crystal; theory; remark; minimum energy thermochemically required for the reaction at 0 K [eV]
gas-phase dissociative ionization e⁻ + MoPhF5 → MoF5⁺ + Ph + 2 e⁻; r²SCAN-D4//ωB97X-D3(BJ); not checked against measurements; 11.33